r2SCAN gives As₄CoCr₃ [P2/m, monoclinic] a mean Bader charge (Cr) of 0.95 e, a mean Bader charge (Co) of 0.26 e and a mean Bader charge (As) of -0.78 e. r2SCAN gives CaIrO₆Tl₂ [P2₁/c, monoclinic] a mean Bader charge (Tl) of 1.37 e, a mean Bader charge (Ca) of 1.60 e, a mean Bader charge (Ir) of 2.03 e and a mean Bader charge (O) of -1.06 e. r²SCAN+U predicts that NaLiMnO3 [C2/m] has a mean Bader charge (Na) of 0.85 e, a mean Bader charge (Li) of 0.91 e, a mean Bader charge (Mn) of 1.97 e and a mean Bader charge (O) of -1.24 e. r2SCAN gives Ag₄AlCa₅ [P4/mmm, tetragonal] a mean Bader charge (Ca) of 1.32 e, a mean Bader charge (Ag) of -1.32 e and a mean Bader charge (Al) of -1.36 e. r²SCAN+rVV10 predicts that Cs4VS4 [P42/nmc] has a mean Bader charge (Cs) of 0.79 e, a mean Bader charge (V) of 1.56 e and a mean Bader charge (S) of -1.18 e. r2SCAN predicts that AuGa₂In [R3m, rhombohedral] has a mean Bader charge (Au) of -0.94 e, a mean Bader charge (In) of 0.38 e and a mean Bader charge (Ga) of 0.28 e. r2SCAN predicts that Ba3CaNb2O9 [P-3m1] has a mean Bader charge (Ba) of 1.60 e, a mean Bader charge (Ca) of 1.57 e, a mean Bader charge (Nb) of 2.83 e and a mean Bader charge (O) of -1.33 e. r2SCAN gives ordered Hf₂CSe₀.₅S₀.₅ [P6̄m2, hexagonal] a mean Bader charge (Hf) of 1.83 e, a mean Bader charge (C) of -2.29 e, a mean Bader charge (Se) of -1.32 e and a mean Bader charge (S) of -1.43 e. r²SCAN+rVV10 predicts that Br₆RbRhTl₂ [P2₁/c, monoclinic] has a mean Bader charge (Rb) of 0.84 e, a mean Bader charge (Tl) of 0.68 e, a mean Bader charge (Rh) of 0.75 e and a mean Bader charge (Br) of -0.49 e. r2SCAN gives Al₃Ga₈In₃ [Immm, orthorhombic] a mean Bader charge (In) of 0.24 e, a mean Bader charge (Ga) of -0.30 e and a mean Bader charge (Al) of 0.56 e. r²SCAN+rVV10 gives ordered Mg₀.₅Cd₀.₅Se [R3m, rhombohedral] a mean Bader charge (Mg) of 1.65 e, a mean Bader charge (Cd) of 0.81 e and a mean Bader charge (Se) of -1.23 e. r2SCAN predicts that Ga₄La₉ [I4/m, tetragonal] has a mean Bader charge (La) of 0.79 e and a mean Bader charge (Ga) of -1.78 e. r2SCAN predicts that Bi₂Ir₃S₂ [C2/m, monoclinic] has a mean Bader charge (Ir) of -0.22 e, a mean Bader charge (Bi) of 0.84 e and a mean Bader charge (S) of -0.51 e. r2SCAN predicts that Bi₂Hf₆V [P6̄2m, hexagonal] has a mean Bader charge (Hf) of 0.78 e, a mean Bader charge (V) of -1.40 e and a mean Bader charge (Bi) of -1.65 e. r²SCAN+rVV10 gives Sb2AsP [Cm] a mean Bader charge (Sb) of 0.55 e, a mean Bader charge (As) of -0.45 e and a mean Bader charge (P) of -0.65 e. r2SCAN predicts that AlF₆FrMg [Imma, orthorhombic] has a mean Bader charge (Fr) of 0.96 e, a mean Bader charge (Mg) of 1.80 e, a mean Bader charge (Al) of 2.64 e and a mean Bader charge (F) of -0.90 e. r²SCAN+rVV10 predicts that Sr2NiZn [R3m] has a mean Bader charge (Sr) of 0.90 e, a mean Bader charge (Ni) of -1.14 e and a mean Bader charge (Zn) of -0.67 e. r²SCAN+rVV10 gives C₁₂H₉ClN₂O₂Ru [P1̄, triclinic] a mean Bader charge (N) of -1.30 e, a mean Bader charge (H) of 0.07 e, a mean Bader charge (Ru) of 1.05 e, a mean Bader charge (C) of 0.33 e, a mean Bader charge (O) of -1.21 e and a mean Bader charge (Cl) of -0.69 e. r2SCAN predicts that Ga₂Ir₃La [P6/mmm, hexagonal] has a mean Bader charge (La) of 1.68 e, a mean Bader charge (Ir) of -0.92 e and a mean Bader charge (Ga) of 0.54 e. r2SCAN gives CoNi₁₂Rh₃ [P4/mmm, tetragonal] a mean Bader charge (Co) of 0.23 e, a mean Bader charge (Ni) of 0.06 e and a mean Bader charge (Rh) of -0.33 e. r2SCAN predicts that Co2Ni5Cu2 [C2/m] has a mean Bader charge (Co) of 0.18 e, a mean Bader charge (Ni) of -0.07 e and a mean Bader charge (Cu) of 0.00 e. r2SCAN gives AcAgOSe [P4/nmm] a mean Bader charge (Ag) of 0.25 e, a mean Bader charge (Ac) of 2.18 e, a mean Bader charge (O) of -1.44 e and a mean Bader charge (Se) of -0.99 e. r2SCAN predicts that Cr₂PdV₃ [P4/mmm, tetragonal] has a mean Bader charge (V) of 0.62 e, a mean Bader charge (Cr) of -0.39 e and a mean Bader charge (Pd) of -1.09 e. r2SCAN gives YCr2Mn10 [Cmcm] a mean Bader charge (Y) of 1.64 e, a mean Bader charge (Cr) of -0.11 e and a mean Bader charge (Mn) of -0.14 e. r2SCAN gives Rh2AuAl3 [P4/mmm] a mean Bader charge (Rh) of -2.21 e, a mean Bader charge (Au) of -1.58 e and a mean Bader charge (Al) of 2.00 e. r²SCAN+rVV10 predicts that AlCl4 [C2/m] has a mean Bader charge (Al) of 2.48 e and a mean Bader charge (Cl) of -0.62 e. r2SCAN gives AgGa₅Sn [P4/mmm, tetragonal] a mean Bader charge (Ag) of -0.25 e, a mean Bader charge (Ga) of 0.02 e and a mean Bader charge (Sn) of 0.13 e. r2SCAN predicts that Pd₆PtW [Amm2, orthorhombic] has a mean Bader charge (W) of 1.19 e, a mean Bader charge (Pd) of -0.12 e and a mean Bader charge (Pt) of -0.46 e. r2SCAN gives AuY₂Zn₃ [Fmmm, orthorhombic] a mean Bader charge (Y) of 1.70 e, a mean Bader charge (Au) of -1.61 e and a mean Bader charge (Zn) of -0.60 e. r2SCAN gives Al₂SmZn₂ [I4/mmm, tetragonal] a mean Bader charge (Sm) of 1.47 e, a mean Bader charge (Zn) of -1.48 e and a mean Bader charge (Al) of 0.75 e. r2SCAN gives ordered YSe₀.₅S₀.₅ [R3̄m, rhombohedral] a mean Bader charge (Y) of 1.70 e, a mean Bader charge (Se) of -1.55 e and a mean Bader charge (S) of -1.85 e. r2SCAN predicts that Au₁₁PdSr [C2/m, monoclinic] has a mean Bader charge (Sr) of 1.52 e, a mean Bader charge (Pd) of -0.01 e and a mean Bader charge (Au) of -0.14 e.